First-principles data

rhombohedral AlGa3InN5 (space group R3m) was studied in r²SCAN, where its volume equals 12 Å³/atom.

tetragonal CdLi2SiSe4 (space group I-4) (-0.8% uniaxial deformation along [100]) was studied in r²SCAN, where its volume equals 24 Å³/atom.

Within r²SCAN+D3(BJ), InGa2TeSe2 (space group P3m1) (+1.2% biaxial strain in the (0001) plane) is found to have a volume of 29 Å³/atom.

orthorhombic In3Zn3Pt2PdZr3 (space group Imm2) was studied in HSEsol, where its volume equals 17 Å³/atom.